{"formula": "a-InGaZnO4 (cooling rate 270 K/ps)", "case": "O atom (bonded to 3 In and 1 Zn; 3.57 Å from the defect) at interstitial H (charge -1; as a hydroxyl; nearest metals Zn at 2.5 Å, In at 2.7 Å, Ga at 2.9 Å, In at 3.0 Å and In at 3.0 Å)", "xc": "r2SCAN", "remark": "such values missed their lab check; a learned potential made the glass; it may ionize in a larger cell; metals trap two of the electrons, and in HSE06 such forms are almost never as stable as charge +1", "¹⁷O quadrupolar coupling constant C_Q [MHz]": 3.19, "EFG asymmetry parameter η": 0.74}